| compound | space group | case | functional | result |
|---|---|---|---|---|
| hexagonal W₃B₂C₂ | P6₃/mmc, No. 194 | - | r²SCAN | formation energy from the elements -0.18 eV/atom |
| monoclinic ordered ZnSn₀.₅Ge₀.₅N₂ | Pc, No. 7 | (0 1 0) slab | r²SCAN+rVV10 | γ_surf 1.96 J/m² |
| Ba4Cu3ReO12 | I4/mmm | - | r²SCAN+U | crystal density 6.99 g cm⁻³; decomposition energy (negative if stable) 116 meV atom⁻¹; electronic density of states at the Fermi level N(E_F) 0.38 per eV per atom |
| monoclinic TlLiNaRbF₆ | P2₁, No. 4 | - | r²SCAN | E_ST (electron) 1.47 eV; depth of the electron polaron state below the conduction band minimum 3.24 eV; self-trapping energy E_ST of an electron polaron on a metal or metalloid atom 1.47 eV |
| monoclinic Ti₃Nd₂O₉ | Cm, No. 8 | - | r²SCAN | formation energy from the elements -3.51 eV/atom |
| NaAg2CuHf2O6 | C2/m | - | r²SCAN | modulus of rigidity 34 GPa; modulus of elasticity in tension 92 GPa |
| rhombohedral TiS | R3m, No. 160 | - | r²SCAN+rVV10 | layer exfoliation energy 29.1 meV/Å²; exfoliation energy without dispersion correction 7.7 meV/Å² |
| monoclinic Ga₆SbIO₁₄F₂ | C2/m, No. 12 | - | r²SCAN | crystal density 6.13 g cm⁻³; decomposition energy (negative if stable) 1 meV atom⁻¹; atomization energy per atom 4.32 eV/atom |
| rhombohedral Mg₃Te₄ | R3̄m, No. 166 | - | r²SCAN+rVV10 | volume 27.1 A^3/atom |
| monoclinic W₂BiYO₉ | C2/c, No. 15 | - | HSE06 | theoretical minimum vertical gap between the valence and conduction bands 5.25 eV; theoretical electronic band gap E_g with SOC included 4.85 eV |
| Yb2Ta4C5 | P-3m1 | - | r²SCAN | formation energy from the elements -0.58 eV/atom |
| orthorhombic VTiO₄ | Pmm2, No. 25 | - | r²SCAN+rVV10 | crystal density 4.12 g cm⁻³; decomposition energy (negative if stable) 89 meV atom⁻¹; atomization energy per atom 6.48 eV/atom; electronic density of states at the Fermi level N(E_F) 0.21 per eV per atom |
| trigonal WV₁₃Ta₆S₃₈ | P3̄, No. 147 | - | r²SCAN | modulus of rigidity 31 GPa; modulus of elasticity in tension 75 GPa |
| orthorhombic PtNiV | Imm2, No. 44 | non-spin-polarized | r²SCAN | volume 12.8 A^3/atom |
| orthorhombic CuLi₂PO₄ | Pmn2₁, No. 31 | - | HSE06 | formation energy from the elements -2.09 eV/atom |
| Cr2B3 | Cmcm | - | r²SCAN | maximum local magnetic moment 1.70 Bohr magnetons; magnetization 0.00 T; magnitude of the spin polarization at the Fermi level 0.00 % |